skutterudite LaP12Ru4 / PW91 (remark: doubtful) / mean density of states in a window of roughly ±0.4 eV centred on E_F: 0.178 states/eV per atom
Al2B6Ru (No. 166), ordered R-3m structure with 67% unlike-atom pairs / r2SCAN / mean density of states in a window of roughly ±0.4 eV centred on E_F: 0.395 states/eV per atom
Ge4TaV (No. 26) / LDA / mean density of states in a window of roughly ±0.4 eV centred on E_F: 0.564 states/eV per atom
Nb7Ni6 μ phase / RPBE / mean density of states in a window of roughly ±0.4 eV centred on E_F: 1.073 states/eV per atom
SnGe (Pm), +1.12% shear strain between [010] and [001] / PBEsol / mean density of states in a window of roughly ±0.4 eV centred on E_F: 0.086 states/eV per atom / E(ε) − E(0): 0.284 meV/atom / shear component of the stress tensor: 0.317 GPa
Co6P4Zn (No. 187) / r2SCAN / mean density of states in a window of roughly ±0.4 eV centred on E_F: 0.551 states/eV per atom
CrHfSb2 (No. 164) / WC / mean density of states in a window of roughly ±0.4 eV centred on E_F: 0.563 states/eV per atom / maximum local spin moment: 2.723 μ_B
W3MoSi8 (Cmmm), +1% biaxial strain in the (100) plane, other dimensions held / PBE (remark: doubtful: the average over energy may be far from the value at the Fermi level itself, and can even change the other way) / mean density of states in a window of roughly ±0.4 eV centred on E_F: 0.142 states/eV per atom
GeHfSi7Ti7 (No. 6) / r2SCAN / mean density of states in a window of roughly ±0.4 eV centred on E_F: 0.364 states/eV per atom
S4VW (No. 164), under biaxial strain of -1% in the (0001) plane / PBE+D3(BJ) / mean density of states in a window of roughly ±0.4 eV centred on E_F: 0.291 states/eV per atom / spin polarization near the Fermi level: -15.28 % / maximum local spin moment: 0.675 μ_B / E(ε) − E(0): 3.093 meV/atom / ⟨σ_∥⟩ (tension positive): -2.737 GPa
NbW3Se8 (Pmm2), -1% biaxial strain in the (010) plane / GFN1-xTB (tight binding) / mean density of states in a window of roughly ±0.4 eV centred on E_F: 0.310 states/eV per atom / E(ε) − E(0): 2.047 meV/atom / ⟨σ_∥⟩ (tension positive): -1.794 GPa
InK2O2Se2Tl (No. 25), +1.2% [100]/[001] shear strain / rev-vdW-DF2 / mean density of states in a window of roughly ±0.4 eV centred on E_F: 0.215 states/eV per atom
B8CrW3 (No. 156) / PBE / mean density of states in a window of roughly ±0.4 eV centred on E_F: 0.337 states/eV per atom
ordered TiSi0.625Ge0.375 (No. 6), +1% strain applied along the [010] axis / PBE / mean density of states in a window of roughly ±0.4 eV centred on E_F: 0.720 states/eV per atom / E(ε) − E(0): 0.664 meV/atom / longitudinal stress in uniaxial tension (+) or compression (−): 1.395 GPa
Pt4PdNi3Si8 (Pm), -2.4% biaxial strain in the (001) plane / LDA / mean density of states in a window of roughly ±0.4 eV centred on E_F: 0.274 states/eV per atom / E(ε) − E(0): 15.14 meV/atom / ⟨σ_∥⟩ (tension positive): -7.343 GPa
AgZr2 (Cmcm) / LDA / mean density of states in a window of roughly ±0.4 eV centred on E_F: 1.129 states/eV per atom